RbSbS3 (P21) by r²SCAN's bands and phonons, by Fröhlich's formula => Fröhlich coupling α of the more strongly coupled carrier, with r2SCAN's phonons 2.0